Computed values

Compound, Case, Theory, Remark, Result
α-cristobalite SiO2 (101) with silanol number αOH = 4.9 nm⁻² (single silanols), "C atom (in a molecule with no bond to the surface; bonded to 2 H, O and C) of intact adsorbed BuOH, adsorbed at an areal density of 0.61/nm²", PBEsol ΔSCF on r2SCAN+rVV10 geometries, "its lab check passed, but had no case like this", C 1s core-electron binding energy (CEBE) from the adsorbate-free substrate's vacuum level on a scale anchored to one measured line 292.24 eV
(0001) face of ruthenium with 25% of its hcp hollows filled by oxygen in a 2×2 superstructure, "C atom (bonded to 3 H and Si; C-Si 1.87 Å) of intact adsorbed SiMe3(NMe2), adsorbed at an areal density of 0.99/nm²", RPBE ΔSCF on r2SCAN+rVV10 geometries, "its lab check passed, but had no case like this", BE(C 1s) relative to the Fermi edge with single-line experimental calibration 283.81 eV